DFT results

According to PET-MAD-S 1.6 (machine-learned potential), Nb6CuP2 [P-62m] (remark: without LO-TO splitting) has a highest-frequency Γ mode without LO–TO splitting of 360 cm^-1.
At the PET-OMat-S (machine-learned potential) level, YRh2B2C [I4/mmm] (remark: without LO-TO splitting) shows a highest-frequency Γ mode without LO–TO splitting of 1254 cm^-1.
According to PET-MAD-S 1.6 (machine-learned potential), HfTi4N5 [I4/mmm] (remark: without LO-TO splitting) has a highest-frequency Γ mode without LO–TO splitting of 588 cm^-1.
According to HSE06, Hf2CBi [P63/mmc] (remark: without LO-TO splitting) has a highest-frequency Γ mode without LO–TO splitting of 578 cm^-1.
At the PBEsol level, Pd4AuAgSn4 [Pm] (remark: without LO-TO splitting) shows a highest-frequency Γ mode without LO–TO splitting of 214 cm^-1.
According to PBEsol, Pb3SeTe2 [I4/mmm] (remark: without LO-TO splitting) has a highest-frequency Γ mode without LO–TO splitting of 112 cm^-1.
According to r2SCAN, Ag6PO5Br [F-43m] (remark: without LO-TO splitting) has a highest-frequency Γ mode without LO–TO splitting of 972 cm^-1.
According to MACE-MPA-0 (machine-learned potential), Co4Ru3Al [Cm] (remark: without LO-TO splitting) has a highest-frequency Γ mode without LO–TO splitting of 312 cm^-1.
According to MACE-MPA-0 (machine-learned potential), LaBiO2 [R-3m] (remark: without LO-TO splitting) has a highest-frequency Γ mode without LO–TO splitting of 463 cm^-1.
At the r2SCAN+D3(BJ) level, C6H16Cu2N2O12 [P-1] (at 1.5 GPa) (remark: without LO-TO splitting) shows a highest-frequency Γ mode without LO–TO splitting of 3525 cm^-1.
According to EAM (force field), Ni3Cu7 [C2/m] (remark: without LO-TO splitting) has a highest-frequency Γ mode without LO–TO splitting of 266 cm^-1.
At the PET-OMat-S (machine-learned potential) level, NiNbO3 [R-3c] (remark: without LO-TO splitting) shows a highest-frequency Γ mode without LO–TO splitting of 743 cm^-1.
At the PBEsol level, Fe2Au5Si [Pbam] (remark: not the ground state; without LO-TO splitting) shows a highest-frequency Γ mode without LO–TO splitting of 284 cm^-1.
According to PET-OMAD-S (machine-learned potential), LaMg5 [F-43m] (remark: without LO-TO splitting) has a highest-frequency Γ mode without LO–TO splitting of 321 cm^-1.
According to SevenNet-0 (machine-learned potential), Ni5InAs [P4/mmm] (remark: without LO-TO splitting) has a highest-frequency Γ mode without LO–TO splitting of 269 cm^-1.
According to HSE06, Ca2PtNi3 [R-3m] (remark: without LO-TO splitting) has a highest-frequency Γ mode without LO–TO splitting of 238 cm^-1.
At the PBEsol level, Hf2Ir3CuSi4 [P-4m2] (remark: without LO-TO splitting) shows a highest-frequency Γ mode without LO–TO splitting of 447 cm^-1.
According to PBEsol, La4In5Te13 [Pbam] (remark: without LO-TO splitting) has a highest-frequency Γ mode without LO–TO splitting of 182 cm^-1.
At the HSE06 level, YAgAl [P-62m] (remark: without LO-TO splitting) shows a highest-frequency Γ mode without LO–TO splitting of 257 cm^-1.
At the PET-OMat-S (machine-learned potential) level, Zr4CoSi4 [C2/m] (remark: without LO-TO splitting) shows a highest-frequency Γ mode without LO–TO splitting of 399 cm^-1.
According to PET-OMAD-S (machine-learned potential), Na2Cd2AsP [P-4m2] (remark: without LO-TO splitting) has a highest-frequency Γ mode without LO–TO splitting of 251 cm^-1.
According to r2SCAN+D3(BJ), C11H15CuCl2N2O2 [P1] (at 4 GPa) (remark: without LO-TO splitting) has a highest-frequency Γ mode without LO–TO splitting of 3488 cm^-1.
According to PET-MAD-S 1.6 (machine-learned potential), GaGeSb [P-3m1] (remark: without LO-TO splitting) has a highest-frequency Γ mode without LO–TO splitting of 261 cm^-1.
At the SevenNet-0 (machine-learned potential) level, Ti2CrRuN4 [P3m1] (remark: without LO-TO splitting) shows a highest-frequency Γ mode without LO–TO splitting of 637 cm^-1.